DFT results

Task: estimate the CHGNet 0.3.0 (machine-learned potential) result for trigonal Rb2SnF6 in P-3m1, #164.
Answer: elastic constant C44 7.90 GPa, Hill-averaged Poisson ratio 0.306, aggregate compressional wave velocity VP 2.721 km s⁻¹, transverse sound velocity vt of the polycrystalline aggregate 1.439 km s⁻¹ and θD from the mean sound velocity 181.0 K

Task: estimate the r2SCAN result for cubic Mn4PbCr3O12 in Im-3, #204.
Answer: net spin moment 1.2 μB per atom

Task: estimate the LDA result for monoclinic InGa4AlSb6 in Cm, #8 (remark: doubtful: the gap is so narrow that the bands may be crossed or inverted).
Answer: calculated Eg 0.0 eV

Task: estimate the revTPSS result for rhombohedral LiBiO3 in R-3, #148.
Answer: electron band mass 0.34 m_e

Task: estimate the PBEsol result for MnP-type NiGe (ε_biax = -1.6% in the (100) plane).
Answer: first-shell Ge bond distance (max.) 2.466 Å and strain perpendicular to the (100) plane 1.845 %

Q: What does PBEsol give for tetragonal Cs2PbSnCl6 in P4/mmm, #123 ([110], [001] shear strain component = +1.8%)?
A: The average distance from each atom to its closest neighbor is 2.996 Å, the shortest Cs–neighbor distance in the first coordination shell is 3.886 Å and the first-shell Cs bond distance (max.) is 3.999 Å.

Q: What does PBEsol give for rhombohedral MnGa2PbO6 in R-3, #148 (under 3 GPa)?
A: The highest spin moment of any atom is 2.690 Bohr magnetons.

Task: estimate the r2SCAN result for rhombohedral YLu2ScO6 in R3, #146 (ε_biax = -0.5% in the (11-20) plane).
Answer: electron band mass 0.55 m_e

Q: What does PET-OMat-S (machine-learned potential) give for YHfFe4 in F-43m?
A: The V/N is 15 A^3/atom.

Q: What does rSCAN give for B2 RhAl in Pm-3m, #221?
A: The V/N is 13 A^3/atom.

Task: estimate the MACE-MPA-0 (machine-learned potential) result for monoclinic Li2H2SeO5 in P21, #4 (-2.4% uniaxial deformation along [001]).
Answer: strain energy 0.860 meV per atom and uniaxial normal stress (compression negative) -0.923 GPa

Q: What does PBEsol give for trigonal RuCoPtSi6 in P3m1, #156?
A: The a-axis lattice constant is 3.823 Å, the c is 10.20 Å, the mass density is 6.737 g/cm3, the average distance from each atom to its closest neighbor is 2.345 Å, the shortest Co–neighbor distance in the first coordination shell is 2.236 Å and the first-shell Co bond distance (max.) is 2.363 Å.

Q: What does PBE0@PBE give for tetragonal ordered Hf0.25Zr0.75Se2 in P-4m2, #115 (remark: doubtful: the step to a band edge, which was taken from another method's bands, may not hold here)?
A: The calculated min. direct gap is 1.899 eV.

Task: estimate the PBEsol+U result for tetragonal Mg3Cu2O5 in I4/mmm, #139.
Answer: V/N 9 A^3/atom

Q: What does SCAN give for rhombohedral YSc3In3N7 in R3m, #160?
A: The electron band mass is 0.54 m_e.

Q: What does rSCAN give for rhombohedral Sb3AsS3 in R3m, #160 (lattice parameters set to Tl3AsS3 values)?
A: The mh* (harmonic average over directions) is 0.561 m_e.